Simulation summary

compound; symmetry; functional; result
YMgZn; Pnma; r²SCAN; "σ_abs/V for a small spherical nanoparticle in water at λ = 400–700 nm 18 μm²/μm³; σ_abs/V for a small spherical nanoparticle in water at λ = 700–1350 nm 7.2 μm²/μm³"
MnFe₂I₆Br₂; P-3; r²SCAN+U+rVV10; "principal component of the electric field gradient at the iodine site 35.0 ×10²¹ V/m²; iodine electric field gradient (EFG) asymmetry parameter 0.68; abs(CQ) for I 581 MHz; highest nuclear quadrupole resonance frequency of iodine 162 MHz; principal component of the electric field gradient at the bromine site 20.7 ×10²¹ V/m²; bromine electric field gradient (EFG) asymmetry parameter 0.00"